First-principles data

## *CH3C(CH)NCHCHNC(CH3)CH3 → *CH3C(CH)NCHCHNC(CH2)CH3 + *H on the Al/Ni-terminated NiAl(110) facet
rev-vdW-DF2 results
remark: not checked against measurements
ΔEr (each adsorbed species calculated separately): 0.14 eV

## unsupported 8-cation-layer ZrO2 (112) slab cleaved from the tetragonal P42/nmc phase, reference cell for hkl: 3.6 × 3.6 × 5.2 Å, adsorbate loading per face: 1 NH3 per 37 Å²
one-shot HSE06 on r2SCAN+rVV10 orbitals and geometries results
remark: not checked against measurements; it may have no barrier to the lower form; sensitive to the arrangement of H; only metastable; the k-mesh can miss a band edge
depth of the bulk conduction band minimum below the higher of the two surface vacuum levels: 2.33 eV
electron affinity from the bulk CBM at the surface with the lower vacuum level: 2.19 eV

## cluster of 6 Ni atoms on the bare ZrN(100) surface, unreacted adsorbed state
r2SCAN+rVV10 results
remark: this method missed its lab check; a much lower form may have been missed; the flat form isn't level
energy of the heaped or upright form less the flat-lying form: 0.83 eV

## gas-phase dissociative electron attachment e⁻ + Si(OMe)3(OiPr) → Si(OMe)2(OiPr) + OCH3⁻
B2GP-PLYP-D3(BJ)//ωB97X-D3(BJ) results
remark: not checked against measurements
0 K thermochemical limit for the reaction: 3.82 eV

## gaseous AsO2Br, name: bromodioxoarsenic
ωB97X-D3(BJ) results
harmonic vibrational wavenumber (mode 1 of 6, in increasing order): 196 cm^-1
harmonic vibrational wavenumber (mode 2 of 6, in increasing order): 234 cm^-1
harmonic vibrational wavenumber (mode 3 of 6, in increasing order): 275 cm^-1
harmonic vibrational wavenumber (mode 4 of 6, in increasing order): 362 cm^-1
harmonic vibrational wavenumber (mode 5 of 6, in increasing order): 997 cm^-1
harmonic vibrational wavenumber (mode 6 of 6, in increasing order): 1106 cm^-1

## NH3 adsorbed on bare Al(111), coverage 0.91 per nm², intact
r2SCAN+rVV10 results
shortest bond length between an N atom of the adsorbate and an Al atom of the surface: 2.09 Å
largest Δr(N–H) upon adsorption: 0.005 Å

## gas-phase negative ion formation via e⁻ + Zn(GeH3)Cl → Zn(GeH3) + Cl⁻
B2GP-PLYP-D3(BJ)//ωB97X-D3(BJ) results
remark: not checked against measurements
0 K thermochemical limit for the reaction: 0.97 eV

## aqueous reaction of NH3 with Si(NH2)2F–NHSiH3 (a molecular model of silicon nitride) to cleave the Si–N linkage, 1 M etchant, 3 more waters treated explicitly, associative channel
r2SCAN-D4/SMD//B3LYP-D4 results
remark: this method missed its lab check
free energy of the adduct INT4 relative to the isolated reactants at 25 °C: 57.3 kJ mol⁻¹
TS5 Gibbs free energy w.r.t. reactants at infinite separation (H transfer, 25 °C): 54.4 kJ mol⁻¹
ΔG of the fifth intermediate (adduct) vs. separated reactants at 25 °C: 57.3 kJ mol⁻¹
Gibbs free energy of TS6 (Si-N bond cleavage) relative to the separated reactants at 25 °C: 66.7 kJ mol⁻¹
ΔG of the product complex vs. separated reactants (25 °C): -0.1 kJ mol⁻¹

## gas-phase reaction Pb(NEtMe)4 → PbH(NEtMe)3 + MeN=CHMe
ωB97M(2)//PBE0-D3(BJ) results
remark: not checked against measurements
reaction enthalpy at 298 K: 59.1 kJ mol⁻¹

## monoclinic (P21/c) ZrO2 with Cd on 6.25% of the cation sites and compensating vacancies on 3.12% of the O sites, stress-free, one quasi-random Zr30Cd2O62 cell
DFT-HSE06 results
remark: not checked against measurements
ε∞ (mean): 4.44

## zinc blende indium(III) antimonide (space group F-43m), tantalum-for-indium substitution (TaIn)
r2SCAN+rVV10 results
nearest-neighbour distance dNN of Ta (neighbour: Sb), charge +1: 2.73 Å
magnitude of the Ta displacement from its lattice site for defect charge +1: 0.07 Å
nearest-neighbour distance dNN of Ta (neighbour: Sb), charge 0: 2.75 Å
magnitude of the Ta displacement from its lattice site for defect charge 0: 0.06 Å

## free-standing Hf0.5Zr0.5O2 slab (parent phase: polar orthorhombic Pca21, orientation: (111), cation layers: 5), polarization along c, alternating Hf and Zr planes, 1 Cl⁻ adsorbed on the positive surface and as many H⁺ on the negative surface per 45 Å² cell
r2SCAN+rVV10 results
remark: not checked against measurements
relaxation of the metal-layer spacing d_1,2 compared with the bulk crystal (first layer on the positive side of the polarization): 0.1 %
relaxation of the metal-layer spacing d_2,3 compared with the bulk crystal (first layer on the positive side of the polarization): -0.2 %
relaxation of the metal-layer spacing d_3,4 compared with the bulk crystal (first layer on the positive side of the polarization): 0.1 %
relaxation of the metal-layer spacing d_4,5 compared with the bulk crystal (first layer on the positive side of the polarization): -0.4 %

## amorphous indium-gallium oxide (1:5 In:Ga), O atom (bonded to 3 Ga; 2.95 Å from the defect) at interstitial H (charge -1; as H on metal; nearest metals Ga at 1.5 Å, Ga at 2.5 Å, In at 2.5 Å, Ga at 3.0 Å and Ga at 3.2 Å)
DFT-r2SCAN results
remark: not checked against measurements; a learned potential made the glass; usually not the lowest form at this charge; includes a lasting rearrangement of the glass; without the cell's charged background, about 0.2 eV higher per unit of positive charge; with the core hole its sign may differ
initial-state chemical shift of the O 1s binding energy from its mean in the defect-free film: -0.20 eV
initial-state O 1s core-level shift (CLS) from the same atom's binding energy in the pristine structure: -0.17 eV

## gaseous Zr(OMe)3, name: trimethoxozirconium
ωB97X-D3(BJ) results
centre-to-ligand Zr–O distance: 1.932 Å
angle O-Zr-O: 120 deg

## the reaction MoOBr* → MoBr* + O* on Mo(321)
RPBE//rev-vdW-DF2 results
remark: the barrier may be far too high, as the path may not begin at the reactant's lowest pose
Ea from the adsorbed reactant: 0.57 eV

## gas-phase dissociative electron attachment e⁻ + InMe(tBu) → InMe⁻ + tBu
r2SCAN-D4//ωB97X-D3(BJ) results
remark: not checked against measurements
0 K thermochemical limit for the reaction: 0.30 eV

## Zn in place of one Mo atom 4.6 Å below the Si-terminated hexagonal MoSi2(10-11) surface
BEEF-vdW on rescaled rev-vdW-DF2 geometries results
remark: the same calculation in rev-vdW-DF2 missed its lab check on pure metals
Zn-for-Mo substitution energy vs. solid zinc and molybdenum: 3.46 eV

## HCHO adsorbed on the (111) facet of NiSi2 with Si as the terminating layer
detailed balance with unit sticking on RPBE//rev-vdW-DF2 results
remark: the same calculation in rev-vdW-DF2 missed its lab check on binding energies
desorption rate constant at 200 °C, log10(k/s⁻¹): 8.6
desorption rate constant at 300 °C, log10(k/s⁻¹): 10.0
desorption rate constant at 400 °C, log10(k/s⁻¹): 11.0

## iridium monosilicide (space group Pnma), Ir-Si divacancy
RPBE + transition-state theory with r2SCAN vibrations results
remark: the same calculation in r2SCAN missed its lab check on diffusion in compounds; the perfect crystal would probably distort at 0 K; a lower path may exist; the crystal distorts easily, so it may depend on the cell
log₁₀ of the defect's own diffusivity parallel to c (cm²/s, not multiplied by defect concentration) at 300 °C: -17.0

## hcp cobalt (space group P6_3/mmc), vacancy (VCo)
RPBE results
remark: this method missed its lab check
ΔEf at a hydrostatic volume change ΔV/V0 = -1.5%: -61 meV
ΔEf at a hydrostatic volume change ΔV/V0 = +1.5%: 53 meV
formation energy shift under -2% in-plane biaxial strain on (001): -174 meV
formation energy shift under +2% in-plane biaxial strain on (001): 81 meV
change in defect formation energy at -1% strain under uniaxial stress along [100]: -24 meV
change in defect formation energy at +1% strain under uniaxial stress along [100]: 13 meV

## surface step NH2* + O* ⟶ NH* + OH* on tetragonal WSi2(112) terminated by Si
harmonic transition-state theory on RPBE//rev-vdW-DF2 results
remark: the surface itself rearranges
log10 of the forward reaction rate per site in s⁻¹ at unit coverages and 200 °C: 0.2
log10 of the forward reaction rate per site in s⁻¹ at unit coverages and 300 °C: 2.2
log10 of the forward reaction rate per site in s⁻¹ at unit coverages and 400 °C: 3.7

## silicon dioxide (space group P3_121), low-quartz structure, stretched by the same strain along both in-plane axes of (11-20), thickness free to change
DFT-r2SCAN results
remark: past the peak, where the crystal may have given way; past the first instability in r2SCAN
out-of-plane strain at 27% biaxial strain: -19.2 %

## diamond cubic Si (space group Fd-3m), C on Si's site next to interstitial Co, charge 0, spin 1/2, about C2v symmetry, nucleus: Co with 9 Si at 2.34 to 2.66 Å, part of the defect and with the most spin
DD-PBE0 on HSE06 geometries results
integrated spin magnetization in the atom's Voronoi volume: 0.927 electrons

## cleavage of the Si–Ge bond by HF in water for the SiH(GeH3)(OH)-GeH3 cluster model of SiGe, 1 M etchant, 3 more waters treated explicitly, associative channel
ωB97M-V/SMD//B3LYP-D4 results
remark: this method missed its lab check
electronic energy of the product complex relative to the isolated reactants: -128.3 kJ mol⁻¹

## amorphous InGaZnO_x (In/Ga/Zn molar ratio 2/1/2), Zn atom (bonded to 4 O at 1.91 to 2.02 Å), defect-free quenched configuration #2
r2SCAN with semicore states results
remark: such values missed their lab check; a learned potential made the glass
⁶⁷Zn C_Q: 26.9 MHz

## wurtzite AlN with Mg on 12.5% of the cation sites and Hf on 12.5% of the cation sites, with the dopants filling adjacent basal planes in turn, stress-free, Al36Mg6Hf6N48 cell, single domain
DFT-HSE06 results
remark: the same calculation in r2SCAN+rVV10 missed its lab check
33 component of the piezoelectric strain tensor d: 6.0 pm/V
31 component of the piezoelectric strain tensor d: -2.5 pm/V
15 component of the piezoelectric strain tensor d: -5.3 pm/V
effective piezoelectric coefficient d33,f of a clamped film along c: 4.17 pm/V

## bare silicon (001) wafer surface, 2×1 reconstructed, reaction BH3(g) → BH2* + H* (dissociative adsorption; BH2 goes to the Ge atom and H to the Si atom) at neighbouring atoms of two dimers in one row (bare Si and bare Ge), cell cross-section 2.36 nm² parallel to the surface
RPBE//r2SCAN+rVV10 results
remark: r2SCAN+rVV10 missed its lab check on barriers; a higher saddle may lie on the way; the saddle covers only a later part of the step
energy barrier measured from the adsorbed state: 1.13 eV
ETS relative to separated reactants: -0.50 eV
reverse activation barrier Ea(rev): 0.33 eV

## atomic O on O-precovered Rh(111) (11.9 O/nm²), 1.01 nm² of surface per periodic cell
rev-vdW-DF2 results
remark: this method missed its lab check on clean surfaces
formation energy (reference species: H2O(g), H2(g)): 1.53 eV
change in E_ads with respect to the pristine surface (positive = less strongly bound): 1.32 eV

## gaseous CoCl2(NCMe), name: (acetonitrile)dichlorocobalt
binary-encounter-Bethe (BEB) theory on Hartree-Fock orbitals with an ωB97M-V threshold results
remark: not checked against measurements; Hartree-Fock's electronic state may differ from DFT's
total EI cross section (70 eV): 14.7 Å²
total EI cross section (100 eV): 14.5 Å²
total EI cross section (200 eV): 11.9 Å²
total EI cross section (500 eV): 7.23 Å²
total EI cross section (1000 eV): 4.47 Å²

## gas-phase reaction Hf(OH)3 → Hf(OH)2 + OH
CCSD(T)//PBE0-D3(BJ) results
remark: not checked against measurements
bond dissociation enthalpy (BDE) at 298 K: 515.3 kJ mol⁻¹

## wurtzite GaN with Mg on 16.7% of the cation sites and Zr on 16.7% of the cation sites, stress-free, one quasi-random Ga32Mg8Zr8N48 cell, single domain
r2SCAN+rVV10 results
remark: not checked against measurements
piezoelectric modulus e33: 1.83 C/m2
piezoelectric modulus e31: -0.52 C/m2
piezoelectric modulus e15: -0.29 C/m2
e31,f: -1.36 C/m2

## β-Si3N4 (space group P63/m), vacancy of Si, charge -2, on the N site with 3 Si at 1.73 Å
DFT-r2SCAN results
q_Bader(N) for one atom 1.2 Å from the defect center: -1.50 e
q_Bader(Si) for one atom 1.6 Å from the defect center: 3.06 e
q_Bader(Si) for one atom 2.0 Å from the defect center: 3.07 e
q_Bader(N) for one atom 2.3 Å from the defect center: -2.27 e
mean Bader charge per atom for 2 N atoms lying 2.7 Å from the defect center: -2.22 e
partial charge q from Bader analysis of one N atom 2.8 Å away from the defect center, the lower in signed value of 2 types there: -2.29 e